V_O + F near the interface of amorphous Al2O3 on single-layer MoS2 (1.5 Å from interface 1 on the amorphous Al2O3 side) was studied in HISS (remark: one site in one model; shallow levels aren't counted), where its stable charge state across the band gap of monolayer MoS2 equals 1 e.
near-interface V_O, amorphous SiO2 on 1L MoS2 (distance to interface 2 = 3.2 Å, in a-SiO2, Si coordination number 2) was studied in HISS (remark: one site in one model; shallow levels aren't counted), where its stable charge state across the band gap of monolayer MoS2 equals 0.00 e.